DFT (r2SCAN) gives BaCdMnZn2As2O2 (I4mm) a formation energy of -1.1 eV per atom.